Simulation summary

low-density a-InGaZnO4 (ρ = 5.24 g/cm³), O atom (bonded to 1 In and 3 Zn; 3.75 Å from the defect) at an O vacancy (charge +2; the missing O was bonded to 1 In, 1 Ga and 1 Zn; nearest metals In at 2.6 Å, Zn at 2.9 Å and Zn at 3.4 Å); r2SCAN (remark: such values missed their lab check; a learned potential made the glass; includes a lasting rearrangement of the glass); C_Q(¹⁷O) 2.14 MHz; asymmetry parameter η of the electric field gradient tensor 0.66